Simulation summary

Task: estimate the r2SCAN+rVV10 result for monoclinic AcGaSe3 in C2/m.
Answer: electron effective mass m* 0.57 m₀

Q: What does r2SCAN+rVV10 give for tetragonal Ag2ZnGeTe4 in I-4?
A: The electron effective mass m* is 0.16 m₀.

Task: estimate the r2SCAN+rVV10 result for α-CsPbI3 in Pm-3m.
Answer: electron effective mass m* 0.21 m₀

Q: What does r2SCAN+rVV10 give for monoclinic La2CeBr6 in C2/m?
A: The electron effective mass m* is 1.30 m₀.